| compound | symmetry | theory | remark | site magnetic moment (max.) [μ_B] | saturation magnetic polarisation J_s [T] | absolute DOS spin polarization at E_F [%] | magnetic energy difference ΔE = E_other − E_FM (lowest-energy other order) [meV per magnetic atom] |
|---|---|---|---|---|---|---|---|
| Ni₃GeSe₂ | P6₃/mmc, hexagonal | r2SCAN | the magnetic order is undecided | 0.25 | 0.07 | 7 | 1 |